Simulation summary

Task: estimate the Boltzmann equation in r²SCAN+U, with Ba's mass set to 40 result for NiBaTeO₆ [P312] (temperature: 300, mass of: Ba, mass: 40.0).
Answer: share of the lattice thermal conductivity that is tunnelling between modes at 300 K by the Boltzmann equation in r2SCAN+U, with one element's mass changed 1.19 %, share of the heat-carrying phonons' scattering that is by four-phonon collisions at 300 K by the Boltzmann equation in r2SCAN+U, with one element's mass changed 3.9 %, free path beyond which half of the heat is carried at 300 K by the Boltzmann equation in r2SCAN+U, with one element's mass changed 40.8 nm, lattice thermal conductivity along a at 300 K by the Boltzmann equation in r2SCAN+U, with one element's mass changed 14.30 W/(m K), lattice thermal conductivity along b at 300 K by the Boltzmann equation in r2SCAN+U, with one element's mass changed 14.30 W/(m K) and lattice thermal conductivity along c at 300 K by the Boltzmann equation in r2SCAN+U, with one element's mass changed 5.48 W/(m K)

Q: What does Boltzmann equation in r²SCAN+U, with Ga's mass set to 52 give for VGaO₄ [Cmcm] (temperature: 300, mass of: Ga, mass: 52.0)?
A: The share of the lattice thermal conductivity that is tunnelling between modes at 300 K by the Boltzmann equation in r2SCAN+U, with one element's mass changed is 2.74 %, the share of the heat-carrying phonons' scattering that is by four-phonon collisions at 300 K by the Boltzmann equation in r2SCAN+U, with one element's mass changed is 3.6 %, the free path beyond which half of the heat is carried at 300 K by the Boltzmann equation in r2SCAN+U, with one element's mass changed is 46.5 nm, the lattice thermal conductivity along a at 300 K by the Boltzmann equation in r2SCAN+U, with one element's mass changed is 16.48 W/(m K), the lattice thermal conductivity along b at 300 K by the Boltzmann equation in r2SCAN+U, with one element's mass changed is 12.57 W/(m K) and the lattice thermal conductivity along c at 300 K by the Boltzmann equation in r2SCAN+U, with one element's mass changed is 11.72 W/(m K).

Q: What does Boltzmann equation in r²SCAN+U, with Li's mass set to 24.3 give for olivine-type MgLiAsO₄ (temperature: 300, mass of: Li, mass: 24.3)?
A: The share of the lattice thermal conductivity that is tunnelling between modes at 300 K by the Boltzmann equation in r2SCAN+U, with one element's mass changed is 22.02 %, the share of the heat-carrying phonons' scattering that is by four-phonon collisions at 300 K by the Boltzmann equation in r2SCAN+U, with one element's mass changed is 26.1 %, the free path beyond which half of the heat is carried at 300 K by the Boltzmann equation in r2SCAN+U, with one element's mass changed is 12.3 nm, the lattice thermal conductivity along a at 300 K by the Boltzmann equation in r2SCAN+U, with one element's mass changed is 1.81 W/(m K), the lattice thermal conductivity along b at 300 K by the Boltzmann equation in r2SCAN+U, with one element's mass changed is 2.81 W/(m K) and the lattice thermal conductivity along c at 300 K by the Boltzmann equation in r2SCAN+U, with one element's mass changed is 2.63 W/(m K).

Task: estimate the Boltzmann equation in r²SCAN+U, with Zn's mass set to 24.3 result for Zn2Mo3O8 [P63mc] (temperature: 300, mass of: Zn, mass: 24.3).
Answer: share of the lattice thermal conductivity that is tunnelling between modes at 300 K by the Boltzmann equation in r2SCAN+U, with one element's mass changed 3.22 %, share of the heat-carrying phonons' scattering that is by four-phonon collisions at 300 K by the Boltzmann equation in r2SCAN+U, with one element's mass changed 3.5 %, free path beyond which half of the heat is carried at 300 K by the Boltzmann equation in r2SCAN+U, with one element's mass changed 60.7 nm, lattice thermal conductivity along a at 300 K by the Boltzmann equation in r2SCAN+U, with one element's mass changed 14.50 W/(m K), lattice thermal conductivity along b at 300 K by the Boltzmann equation in r2SCAN+U, with one element's mass changed 14.50 W/(m K) and lattice thermal conductivity along c at 300 K by the Boltzmann equation in r2SCAN+U, with one element's mass changed 7.58 W/(m K)

Task: estimate the Boltzmann equation in r²SCAN+U, with Ca's mass set to 87.6 result for WCaO₄ [I4₁/a] (temperature: 300, mass of: Ca, mass: 87.6).
Answer: share of the lattice thermal conductivity that is tunnelling between modes at 300 K by the Boltzmann equation in r2SCAN+U, with one element's mass changed 11.94 %, share of the heat-carrying phonons' scattering that is by four-phonon collisions at 300 K by the Boltzmann equation in r2SCAN+U, with one element's mass changed 4.8 %, free path beyond which half of the heat is carried at 300 K by the Boltzmann equation in r2SCAN+U, with one element's mass changed 7.9 nm, lattice thermal conductivity along a at 300 K by the Boltzmann equation in r2SCAN+U, with one element's mass changed 2.81 W/(m K), lattice thermal conductivity along b at 300 K by the Boltzmann equation in r2SCAN+U, with one element's mass changed 2.81 W/(m K) and lattice thermal conductivity along c at 300 K by the Boltzmann equation in r2SCAN+U, with one element's mass changed 2.65 W/(m K)

Task: estimate the Boltzmann equation in r²SCAN+U, with Mg's mass set to 54.9 result for WMg₃O₆ [R3̄] (temperature: 300, mass of: Mg, mass: 54.9).
Answer: share of the lattice thermal conductivity that is tunnelling between modes at 300 K by the Boltzmann equation in r2SCAN+U, with one element's mass changed 20.74 %, share of the heat-carrying phonons' scattering that is by four-phonon collisions at 300 K by the Boltzmann equation in r2SCAN+U, with one element's mass changed 7.5 %, free path beyond which half of the heat is carried at 300 K by the Boltzmann equation in r2SCAN+U, with one element's mass changed 27.6 nm, lattice thermal conductivity along a at 300 K by the Boltzmann equation in r2SCAN+U, with one element's mass changed 3.31 W/(m K), lattice thermal conductivity along b at 300 K by the Boltzmann equation in r2SCAN+U, with one element's mass changed 3.31 W/(m K) and lattice thermal conductivity along c at 300 K by the Boltzmann equation in r2SCAN+U, with one element's mass changed 2.92 W/(m K)

Q: What does Boltzmann equation in r²SCAN+U, with Ba's mass set to 40.1 give for Au₂BaO₄ [I4₁/a] (temperature: 300, mass of: Ba, mass: 40.1)?
A: The share of the lattice thermal conductivity that is tunnelling between modes at 300 K by the Boltzmann equation in r2SCAN+U, with one element's mass changed is 2.01 %, the share of the heat-carrying phonons' scattering that is by four-phonon collisions at 300 K by the Boltzmann equation in r2SCAN+U, with one element's mass changed is 4.1 %, the free path beyond which half of the heat is carried at 300 K by the Boltzmann equation in r2SCAN+U, with one element's mass changed is 101.2 nm, the lattice thermal conductivity along a at 300 K by the Boltzmann equation in r2SCAN+U, with one element's mass changed is 10.74 W/(m K), the lattice thermal conductivity along b at 300 K by the Boltzmann equation in r2SCAN+U, with one element's mass changed is 10.74 W/(m K) and the lattice thermal conductivity along c at 300 K by the Boltzmann equation in r2SCAN+U, with one element's mass changed is 14.42 W/(m K).

Q: What does Boltzmann equation in r²SCAN+U, with Zn's mass set to 112.4 give for ZnCu₂O₄ [I4₁/amd] (temperature: 300, mass of: Zn, mass: 112.4)?
A: The share of the lattice thermal conductivity that is tunnelling between modes at 300 K by the Boltzmann equation in r2SCAN+U, with one element's mass changed is 3.66 %, the share of the heat-carrying phonons' scattering that is by four-phonon collisions at 300 K by the Boltzmann equation in r2SCAN+U, with one element's mass changed is 6.3 %, the free path beyond which half of the heat is carried at 300 K by the Boltzmann equation in r2SCAN+U, with one element's mass changed is 39.3 nm, the lattice thermal conductivity along a at 300 K by the Boltzmann equation in r2SCAN+U, with one element's mass changed is 25.68 W/(m K), the lattice thermal conductivity along b at 300 K by the Boltzmann equation in r2SCAN+U, with one element's mass changed is 25.68 W/(m K) and the lattice thermal conductivity along c at 300 K by the Boltzmann equation in r2SCAN+U, with one element's mass changed is 6.14 W/(m K).